Task: estimate the MACE-MPA-0 (machine-learned potential) result for O2Sc (space group No. 225).
Answer: ΔE relative to C2/m 273.9 meV per atom

Q: What does GGA-PBEsol give for AsTi3 (space group No. 223)?
A: The cell volume per atom is 15.2 Å^3/atom.

Task: estimate the SCAN+rVV10 result for AsBa2Cu2P (space group No. 187) (+3% biaxial strain in the (10-10) plane).
Answer: near-Fermi-level density of states (DOS, window half-width ≈ 0.2 eV) 0.134 states/eV per atom

Q: What does v2-sregTM give for Zr5GaCd2 (space group I4/mcm)?
A: The near-Fermi-level density of states (DOS, window half-width ≈ 0.4 eV) is 1.236 states/eV per atom.